Relaxed structures from a DFT study of the recoil ejection of Al from the surface of initially bare Al(100), then modified (added F: 12.6 per nm²)

They can include metastable forms, forms that only their symmetry keeps from distorting, and reference structures, such as a clean host or a free molecule. Many lattices were held, and may come from another functional. Learned potentials proposed many of the starting structures, and made any amorphous part.

A slab (80 Al and 16 F atoms), relaxed in r2SCAN with the first 32 atoms held:
96
Lattice="11.281 0 0 0 11.281 0 0 0 24.8" pbc="T T F"
Al 1.41 1.41 2
Al 4.23 1.41 2
Al 7.051 1.41 2
Al 9.871 1.41 2
Al 1.41 4.23 2
Al 4.23 4.23 2
Al 7.051 4.23 2
Al 9.871 4.23 2
Al 1.41 7.051 2
Al 4.23 7.051 2
Al 7.051 7.051 2
Al 9.871 7.051 2
Al 1.41 9.871 2
Al 4.23 9.871 2
Al 7.051 9.871 2
Al 9.871 9.871 2
Al 0 0 3.994
Al 2.82 0 3.994
Al 5.641 0 3.994
Al 8.461 0 3.994
Al 0 2.82 3.994
Al 2.82 2.82 3.994
Al 5.641 2.82 3.994
Al 8.461 2.82 3.994
Al 0 5.641 3.994
Al 2.82 5.641 3.994
Al 5.641 5.641 3.994
Al 8.461 5.641 3.994
Al 0 8.461 3.994
Al 2.82 8.461 3.994
Al 5.641 8.461 3.994
Al 8.461 8.461 3.994
Al 4.23 1.408 6.032
Al 4.23 4.229 6.032
Al 4.23 7.049 6.032
Al 4.23 9.869 6.032
Al 1.405 1.409 6.079
Al 7.055 1.409 6.079
Al 9.871 1.409 6.133
Al 1.405 4.23 6.079
Al 7.055 4.23 6.079
Al 9.871 4.229 6.133
Al 1.405 7.05 6.079
Al 7.055 7.05 6.079
Al 9.871 7.049 6.133
Al 1.405 9.87 6.079
Al 7.055 9.87 6.079
Al 9.871 9.87 6.133
Al 0.087 2.818 8.134
Al 2.875 2.819 8.052
Al 5.585 2.819 8.051
Al 8.374 2.818 8.134
Al 0.087 5.639 8.134
Al 2.875 5.639 8.052
Al 5.585 5.639 8.051
Al 8.374 5.638 8.134
Al 0.087 8.459 8.134
Al 2.875 8.459 8.052
Al 5.585 8.459 8.051
Al 8.374 8.459 8.134
Al 0.087 11.279 8.134
Al 2.875 11.28 8.051
Al 5.585 11.28 8.051
Al 8.374 11.279 8.134
Al 1.712 1.408 10.204
Al 6.754 1.408 10.204
Al 1.712 4.228 10.204
Al 6.754 4.228 10.204
Al 1.712 7.048 10.204
Al 6.754 7.048 10.204
Al 1.712 9.868 10.204
Al 6.753 9.868 10.204
Al 4.233 2.819 10.457
Al 4.233 5.639 10.457
Al 4.233 8.459 10.457
Al 4.233 11.279 10.457
F 9.872 2.817 10.597
F 9.872 5.638 10.597
F 9.872 8.458 10.597
F 9.872 11.278 10.597
F 0.407 1.408 11.595
F 8.057 1.407 11.597
F 0.407 4.228 11.595
F 8.057 4.228 11.597
F 0.407 7.048 11.595
F 8.056 7.048 11.597
F 0.407 9.868 11.595
F 8.056 9.868 11.597
Al 9.872 1.407 11.76
Al 9.872 4.227 11.76
Al 9.872 7.048 11.76
Al 9.872 9.868 11.76
F 9.873 2.818 12.917
F 9.873 5.638 12.917
F 9.873 8.459 12.917
F 9.873 11.279 12.917
